Simulation summary

Compound & Space group & System & Method & Remark & Highest phonon wavenumber at q = 0 (without LO–TO splitting) [1/cm] \\
\hline
aluminium niobate (AlNbO₄) & Cmmm & - & r2SCAN+D3(BJ) & without LO-TO splitting & 847 \\
SrPtH₄ & Immm & - & SevenNet-0 (machine-learned potential) & without LO-TO splitting & 2137 \\
NiCu₂Sn₄ & C2/m & - & r2SCAN & without LO-TO splitting & 230 \\
HfRu₂B₂ & I4/mmm & at 8 GPa & PBEsol & without LO-TO splitting & 624 \\